First-principles data

Al₂BaSi₂ (space group No. 139), r2SCAN structure; r2SCAN meta-GGA; v_F (Fermi-surface average) 6.50 ×10⁵ m/s
amorphous multicomponent oxide with In, Ga and Zn cations in a mole ratio of 2:1:3, O atom (bonded to 2 In, 1 Ga and 1 Zn; 3.85 Å from the defect) at an O vacancy (charge 0; the missing O was bonded to 1 In, 1 Ga and 2 Zn; nearest metals Zn at 1.7 Å, In at 1.7 Å, Ga at 2.0 Å, Zn at 2.4 Å and Zn at 3.5 Å); r2SCAN meta-GGA (remark: not checked against measurements; a learned potential made the glass; it may ionize in a larger cell; includes a lasting rearrangement of the glass; with the core hole its sign may differ); O 1s binding energy shift without final-state effects, relative to the O average in the defect-free film 0.37 eV; initial-state ΔBE(O 1s) vs. the same atom without the defect -0.41 eV
quartz (SiO₂) (space group No. 154), Liᵢ-B_Si pair, charge 0, C1 but nearly C2 symmetry, local vibrational mode: the 3rd highest of 4, in a phonon gap; r2SCAN meta-GGA; fraction of the mode's kinetic energy localized on the defect's B atom 0.51; fraction of the mode's kinetic energy on a nearby Si atom (larger contribution of 2 such atoms) 0.13; fraction of the mode's kinetic energy on a nearby Si atom (smaller contribution of 2 such atoms) 0.12; KE(O)/KE(mode) for O at 1.44 Å from defect B (higher ratio of 2 such atoms) 0.05; fraction of the mode's kinetic energy on an O atom 1.44 Å from the defect's B (smaller fraction of 2 such atoms) 0.05; angle between the c axis and the displacement of the defect B atom 26 degrees
Ni diffusion along the Σ9 (114)[1-10] symmetric tilt grain boundary in bcc W; r2SCAN meta-GGA (remark: this method missed its lab check); energy change on segregation from the lowest-energy site in bulk W (negative if energetically favourable) -1.69 eV
amorphous Al2O3 with 7.2 OH per nm², reaction O-[C4H12NSi]* + HfCl4 → O-HfCl3* + [C4H12NSi]Cl at a full inhibitor layer of bis(dimethylamino)dimethylsilane (bound by SiMe2(NMe2)2 + H* → SiC4H12N* + C2H7N; 1.8 per nm²), less one molecule per cell,, 1.11 nm² cell; r2SCAN+rVV10 (remark: not checked against measurements; one patch of a glass that a learned potential made; the slab has a lower form); ΔE, separated reactants → adsorbed products -0.92 eV; overall energy change of reaction from isolated reactants to isolated products 0.16 eV
Ca and Hf co-doped wurtzite AlN (16.7% and 16.7% of cation sites, respectively), (0001) film at +2% biaxial strain, one quasi-random Al32Ca8Hf8N48 cell, single domain; DFT (PBEsol) (remark: not checked against measurements); elastic stiffness C11 244 GPa; elastic stiffness C12 117 GPa; elastic stiffness C13 109 GPa; elastic stiffness C33 168 GPa; elastic stiffness C44 89 GPa
amorphous In-Ga oxide (In:Ga = 3:1), O atom (bonded to 4 In; 3.28 Å from the defect) at an O vacancy (charge 0; the missing O was bonded to 2 In and 1 Ga; nearest metals Ga at 1.6 Å, In at 2.0 Å, In at 2.2 Å, Ga at 3.0 Å and In at 3.5 Å); r2SCAN meta-GGA (remark: not checked against measurements; a learned potential made the glass; with the core hole its sign may differ); O 1s binding energy shift without final-state effects, relative to the O average in the defect-free film 0.22 eV; initial-state ΔBE(O 1s) vs. the same atom without the defect 0.12 eV
InGaZnO₄ (amorphous), O atom (neighbours Ga at 1.95 Å (which has 5 O), Zn at 2.06 Å (4 O), In at 2.12 Å (5 O), In at 2.29 Å (5 O); 1.58 Å from the defect) at an O vacancy (charge +2; the missing O was bonded to 1 In, 1 Ga and 2 Zn; nearest metals Ga at 2.0 Å, Zn at 2.1 Å, Zn at 2.2 Å, In at 2.4 Å and Ga at 3.5 Å); r2SCAN meta-GGA (remark: not checked against measurements; a learned potential made the glass; without the cell's charged background, about 0.2 eV higher per unit of positive charge; with the core hole its sign may differ); O 1s binding energy shift without final-state effects, relative to the O average in the defect-free film 0.84 eV; initial-state ΔBE(O 1s) vs. the same atom without the defect 1.16 eV
amorphous SiO2 with one OH group to six Si (modelled as Si36O75H6), one He atom, at one cell's lowest site, centred 2.94 Å from the nearest atom of the undisturbed glass, closest contact He to O 2.96 Å; rev-vdW-DF2 on r2SCAN+rVV10 geometries (remark: not checked against measurements; the glass is a bond-switching model); gas insertion energy E_ins (w.r.t. the free gas, negative for binding) -0.05 eV
amorphous ternary oxide containing gallium and zinc in a mole ratio of 5 to 1, Ga atom (bonded to 4 O at 1.85 to 1.87 Å) (the higher in coupling of 2 such), defect-free, quenched sample 2; LAK on r2SCAN geometries (remark: such values missed their lab check; a learned potential made the glass); ⁷¹Ga quadrupolar coupling constant C_Q 18.9 MHz
PF3 adsorbed on Ir(111) precovered with 2.9 PF3 per nm², 1.03 nm² cell; optB88-vdW//rev-vdW-DF2 (remark: the same calculation in rev-vdW-DF2 missed its lab check on clean surfaces); chemisorption or physisorption energy (negative if bound) -2.13 eV; ΔE_ads relative to the clean surface (positive = weaker adsorption) -0.18 eV
gas-phase reaction e + Cu(N₂) → N₂⁺ + Cu + 2e; r2SCAN-D4//ωB97X-D3(BJ) (remark: not checked against measurements); thermochemical onset at 0 K 15.58 eV
a free-standing (010) film of 6 cation layers cut from polar orthorhombic (Pca21) HfO2, polar axis c, at +3% biaxial strain, bare; r2SCAN+rVV10 (remark: not checked against measurements; it may have no barrier to the lower form; only metastable); ⟨d_M–O⟩ for surface μ_2-O 1.97 Å; average Bader charge of 2-fold coordinated surface O -1.21 e; ⟨d_M–O⟩ for surface μ_4-O 2.25 Å; average Bader charge of 4-fold coordinated surface O -1.37 e
amorphous WO₃, OH coverage 4.1 nm⁻² (native WOx model), reaction [C4H9S]* + MoCl5 → Cl* + [C4H9S]MoCl4 at a full inhibitor layer of butanethiol (bound by BuSH + OH* → C4H9S* + H2O; 4.1 per nm²), 1.46 nm² cell, gas at 10 Pa; transition-state theory on rev-vdW-DF2//r2SCAN+rVV10 (remark: not checked against measurements; a lower path may exist; a structure isn't fully relaxed; an unconfirmed saddle; one patch of a glass that a learned potential made; other bonds change too; with estimated vibrations); lg(k_rev/s⁻¹), T = 400 °C 8.2
CH₃CH(CH₃)NCCH₂* dissociation into CH₃CH(CH₃)N* and CH₂C* on the Al/Ni-terminated NiAl(110) surface; rev-vdW-DF2 (remark: not checked against measurements); Δ_rE for separately adsorbed species -0.18 eV
the gas-phase ion-pair formation e⁻ + TiOF2 → TiF2⁺ + O⁻ + e⁻; CCSD(T)//ωB97X-D3(BJ) (remark: not checked against measurements; some of this molecule's thresholds have a large triples correction); thermochemical onset at 0 K 13.49 eV